HSE06 (partly with r²SCAN force constants) + T-matrix and Boltzmann transport predicts that interstitial Al in C in Fd-3m (charge +2, 1 unpaired electron, no free-carrier scattering, 1e20 defects/cm³) (remark: the same calculation in r2SCAN missed its lab check on dopants that give free carriers; leaves out scattering by the defect's spin or reorientation; from a small supercell, whose images affect the defect strongly) has a κL (300 K, boundary MFP 20 nm) of 57.5 W/m-K, a κL (300 K, boundary MFP 100 nm) of 135 W/m-K and a κL (300 K, boundary MFP 1000 nm) of 260 W/m-K.

HSE06 (partly with r²SCAN force constants) + T-matrix and Boltzmann transport predicts that Cr on Be's site in wurtzite BeO in P63mc (charge -1, 5 unpaired electrons, no free-carrier scattering, 1e20 defects/cm³, averaged over directions) (remark: the same calculation in r2SCAN missed its lab check on dopants that give free carriers; leaves out scattering by the defect's spin or reorientation) has a LTC at 300 K with the defect modelled solely by its mass difference ΔM of 207 W/m-K.

HSE06 (partly with r²SCAN force constants) + T-matrix and Boltzmann transport predicts that Ru_In in indium(III) phosphide ([defect] = 1×10²⁰ cm⁻³, q = +1, ignoring scattering from mobile carriers) (remark: the same calculation in r2SCAN missed its lab check on dopants that give free carriers; from a small supercell, whose images affect the defect strongly) has a LTC at 300 K with the defect modelled solely by its mass difference ΔM of 67.9 W/m-K.

HSE06 (partly with r²SCAN force constants) + T-matrix and Boltzmann transport gives Be on Al's site in alpha-Al2O3 in R-3c (charge +3, Be relaxed off the site, no free-carrier scattering, 1e20 defects/cm³, averaged over directions) (remark: the same calculation in r2SCAN missed its lab check on dopants that give free carriers; the defect's scattering is probably a little low) a κL (300 K, boundary MFP 20 nm) of 10.1 W/m-K, a κL (300 K, boundary MFP 100 nm) of 15.7 W/m-K and a κL (300 K, boundary MFP 1000 nm) of 23.0 W/m-K.

r²SCAN + T-matrix and Boltzmann transport gives Mg on Ga's site in ZnInGaO4 in R3m (ordered model, charge -1, no free-carrier scattering, 1e20 defects/cm³, averaged over directions) (remark: this method missed its lab check on dopants that give free carriers; the defect's scattering is probably a little low; the real, disordered material conducts heat much less well) a LTC at 300 K with the defect modelled solely by changes in interatomic force constants of 24.1 W/m-K.

r²SCAN + T-matrix and Boltzmann transport gives Mn_Si in 4H-carborundum in P63mc (4H polytype, quasi-cubic Si site, q = -2, spin moment 5 μB, defect density 1e20 cm⁻³, without phonon-carrier scattering) (remark: this method missed its lab check on dopants that give free carriers; the defect's scattering is probably a little low; leaves out scattering by the defect's spin or reorientation) an in-plane (⊥ c) lattice thermal conductivity at 300 K of 219 W/m-K and a lattice thermal conductivity along the c axis at 300 K of 190 W/m-K.

HSE06 (partly with r²SCAN force constants) + T-matrix and Boltzmann transport gives interstitial H in diamond cubic Si in Fd-3m (charge -1, no free-carrier scattering, 1e20 defects/cm³) (remark: the same calculation in r2SCAN missed its lab check on dopants that give free carriers; from a small supercell, whose images affect the defect strongly) a κ_lat at 300 K with defect-induced IFC changes alone (defect mass set to zero) of 130 W/m-K.

r²SCAN + T-matrix and Boltzmann transport gives Li on Al's site in wurtzite AlN in P63mc (neutral, 2 unpaired electrons, 1e20 defects/cm³, averaged over directions) (remark: this method missed its lab check; leaves out scattering by the defect's spin or reorientation; the change in the bonds probably reaches beyond the atoms calculated; rough, as its electronic state depends on the k-points) a LTC at 300 K with the defect modelled solely by its mass difference ΔM of 285 W/m-K and a LTC at 300 K with the defect modelled solely by changes in interatomic force constants of 128 W/m-K.

PBEsol (partly with r²SCAN force constants) + T-matrix and Boltzmann transport predicts that Li_Ge in germanium (defect conc. 1E20/cm3, q = -1, 2 unpaired e⁻, excl. free-carrier scattering) (remark: the same calculation in r2SCAN missed its lab check on dopants that give free carriers; leaves out scattering by the defect's spin or reorientation; rough, as its electronic state depends on the k-points; the host's gap nearly or wholly closes in this functional; rough, as an atom is too loosely held to be harmonic) has a κL (300 K, boundary MFP 20 nm) of 4.88 W/m-K, a κL (300 K, boundary MFP 100 nm) of 7.53 W/m-K and a κL (300 K, boundary MFP 1000 nm) of 10.5 W/m-K.